DFT results

Calculations on an O vacancy near the interface of SiO2 on Si0.75Ge0.25(001) strained to Si (0.1 Å into the amorphous SiO2 from interface 1, total charge 0, reaction: Si-Si + NH3 → Si-NH2 + H-Si) with DFT (r2SCAN) (remark: one path at one site in one model; the bonds that change differ from those named; only H's modes are counted, with one too many at the saddle; not checked against measurements) yield a forward-barrier shift from zero-point motion with hydrogen of -0.090 eV, a zero-point energy correction to the forward activation energy, with deuterium of -0.064 eV, a ZPE correction to the reverse activation energy (H) of 0.018 eV, a ZPVE correction to the reverse reaction barrier with D of 0.013 eV, a zero-point vibrational energy (ZPVE) correction to the energy of reaction, with H of -0.108 eV and a ZPE(final state) − ZPE(initial state), D isotope of -0.076 eV. With DFT (r2SCAN), we obtain for an undercoordinated Si atom with one dangling bond and one bond each to Ge, O and Si in the vicinity of the interface of SiO2 with strained Si0.5Ge0.5(001) lattice-matched to Si (0.7 Å into the Si0.5Ge0.5 from interface 2, total charge 0, reaction: Si-H + H′2 → Si-H′ + HH′) (remark: one path at one site in one model; the reactants have a lower arrangement; the products have a lower arrangement; only H's modes are counted; the same calculation in HSE06 missed its lab check) a forward-barrier shift from zero-point motion with hydrogen of -0.062 eV, a zero-point energy correction to the forward activation energy, with deuterium of -0.044 eV, a ZPE correction to the reverse activation energy (H) of -0.052 eV, a ZPVE correction to the reverse reaction barrier with D of -0.037 eV, a zero-point vibrational energy (ZPVE) correction to the energy of reaction, with H of -0.010 eV and a ZPE(final state) − ZPE(initial state), D isotope of -0.007 eV. With DFT (r2SCAN), we obtain for a C dangling bond (backed by three C, a C on a Si site of the top layer) near the interface of SiO2 on the polar faces of 4H-SiC (model 4) (0.9 Å into the 4H-SiC from interface 1, the Si face, (0001), of 4H-SiC against SiO2, total charge -1, reaction: C-H → bare C + H in a nearby bond) (remark: one path at one site in one model; the bonds that change differ from those named; the products have a lower arrangement; only H's modes are counted, with one too many at the saddle; the same calculation in HSE06 missed its lab check) a forward-barrier shift from zero-point motion with hydrogen of -0.053 eV, a zero-point energy correction to the forward activation energy, with deuterium of -0.038 eV, a ZPE correction to the reverse activation energy (H) of -0.035 eV, a ZPVE correction to the reverse reaction barrier with D of -0.025 eV, a zero-point vibrational energy (ZPVE) correction to the energy of reaction, with H of -0.018 eV and a ZPE(final state) − ZPE(initial state), D isotope of -0.013 eV. With DFT (r2SCAN), we obtain for an N-Si2Ga dangling bond near the polar Al0.25Ga0.75N/Si3N4 interfaces (1.1 Å into the amorphous Si3N4 from interface 1, the metal face, (0001), of Al0.25Ga0.75N against Si3N4, total charge +1, reaction: N-H + H on an anion → bare N + H2) (remark: one path at one site in one model; the H2 is bound to the site; more than one step, with one saddle converged; only H's modes are counted, with one too many at the saddle; not checked against measurements) a forward-barrier shift from zero-point motion with hydrogen of -0.186 eV, a zero-point energy correction to the forward activation energy, with deuterium of -0.131 eV, a ZPE correction to the reverse activation energy (H) of -0.021 eV, a ZPVE correction to the reverse reaction barrier with D of -0.015 eV, a zero-point vibrational energy (ZPVE) correction to the energy of reaction, with H of -0.165 eV and a ZPE(final state) − ZPE(initial state), D isotope of -0.117 eV.